First-principles data

At the r2SCAN level, Ac<sub>2</sub>N<sub>2</sub>Se [C2/c] shows an electrons per atom (filled shells, Se 4p) of 4.5 and a band centre from the valence band top (filled shells, Se 4p) of -3.19 eV.
According to r2SCAN, V4FeGe3 [I4/mcm] has an electrons per atom (filled shells, V 3d) of 4.0, a band centre from the Fermi level (filled shells, V 3d) of -1.78 eV, an electrons per atom (filled shells, Fe 3d) of 6.7, a band centre from the Fermi level (filled shells, Fe 3d) of -3.00 eV, an electrons per atom (filled shells, Ge 4s) of 1.4 and a band centre from the Fermi level (filled shells, Ge 4s) of -9.64 eV.
At the r2SCAN level, Sr<sub>2</sub>NiPt<sub>4</sub>Sb<sub>3</sub> [P-4m2] shows an electrons per atom (filled shells, Ni 3d) of 8.8, a band centre from the Fermi level (filled shells, Ni 3d) of -1.75 eV, an electrons per atom (filled shells, Pt 5d) of 9.2, a band centre from the Fermi level (filled shells, Pt 5d) of -3.53 eV, an electrons per atom (filled shells, Sb 5s) of 1.6 and a band centre from the Fermi level (filled shells, Sb 5s) of -10.25 eV.
At the r2SCAN level, Sc6MoBi2 [P-62m] shows an electrons per atom (filled shells, Sc 3d) of 1.8, a band centre from the Fermi level (filled shells, Sc 3d) of -1.41 eV, an electrons per atom (filled shells, Mo 4d) of 5.7, a band centre from the Fermi level (filled shells, Mo 4d) of -1.47 eV, an electrons per atom (filled shells, Bi 6s) of 1.7 and a band centre from the Fermi level (filled shells, Bi 6s) of -11.45 eV.
At the r2SCAN+rVV10 level, C14H42CdN4O16 [C2] shows an electrons per atom (filled shells, N 2p) of 3.9, a band centre from the valence band top (filled shells, N 2p) of -4.87 eV, an electrons per atom (filled shells, H 1s) of 0.5, a band centre from the valence band top (filled shells, H 1s) of -5.68 eV, an electrons per atom (filled shells, Cd 4d) of 10 and a band centre from the valence band top (filled shells, Cd 4d) of -5.87 eV.
According to r2SCAN+rVV10, Cs<sub>2</sub>K<sub>3</sub>CuAs<sub>2</sub> [P6<sub>3</sub>/mmc] has an electrons per atom (filled shells, As 4s) of 1.8, a band centre from the valence band top (filled shells, As 4s) of -9.35 eV, an electrons per atom (filled shells, As 4p) of 4.7 and a band centre from the valence band top (filled shells, As 4p) of -1.16 eV.
At the r2SCAN level, Ba<sub>2</sub>Ir<sub>2</sub>Ga<sub>2</sub>B [C2/m] shows an electrons per atom (filled shells, Ba 5p) of 5.9, a band centre from the Fermi level (filled shells, Ba 5p) of -13.52 eV, an electrons per atom (filled shells, Ir 5d) of 8.1, a band centre from the Fermi level (filled shells, Ir 5d) of -2.77 eV, an electrons per atom (filled shells, Ga 4s) of 1.5 and a band centre from the Fermi level (filled shells, Ga 4s) of -6.08 eV.
At the r2SCAN level, K<sub>2</sub>(H<sub>6</sub>TeO<sub>6</sub>)(SeO<sub>4</sub>) [C2/c] shows an electrons per atom (filled shells, K 3p) of 6.0, a band centre from the valence band top (filled shells, K 3p) of -10.48 eV, an electrons per atom (filled shells, H 1s) of 0.3, a band centre from the valence band top (filled shells, H 1s) of -5.71 eV, an electrons per atom (filled shells, Te 5s) of 0.8 and a band centre from the valence band top (filled shells, Te 5s) of -9.95 eV.